According to MACE-MPA-0 (machine-learned potential), HfZr2N (C2) (+1% uniaxial strain along [100], other dimensions held) has a lowest zone-center optical phonon frequency (negative if imaginary) of 77.62 1/cm. According to WC, MgZn$_{2}$O$_{3}$ (P$\bar{3}$m1, No. 164) has a mean atomic volume of 9.6 Å³/atom. At the HSE06 level, Ga$_{2}$InMn$_{2}$ (Cmmm, No. 65) (remark: not the ground state; doubtful: it relaxed to a cell whose proportions differ from the given one's by over 8%) shows a theoretical band gap E$_{g}$ of 0.00 eV. At the HSE06 level, ScInAl2N4 (P2/m) (at 2 GPa) shows a theoretical band gap E$_{g}$ of 3.08 eV. At the r2SCAN level, Ag2GaSn (P4/mmm) shows a basal-plane ρλ of 8.095 10⁻¹⁶ Ω m² and an out-of-plane (c-axis) ρλ product of 10.22 10⁻¹⁶ Ω m². At the MACE-MPA-0 (machine-learned potential) level, BaAl2ZrO6 (P-3m1) (remark: without LO-TO splitting) shows a highest Γ-point phonon frequency of 914 1/cm. According to B1WC, In2GaAlP4 (R3m, no. 160) has a theoretical band gap E$_{g}$ of 1.80 eV. In the lab, Al0.25Ga0.25In0.5P (alloy, F-43m) shows a band gap of 2.25 eV (disordered alloy, at direct-indirect crossover composition). According to r2SCAN+rVV10, PdTeSe$_{4}$ (C2/m, No. 12) has a lowest zone-center optical phonon frequency (negative if imaginary) of 63.02 1/cm.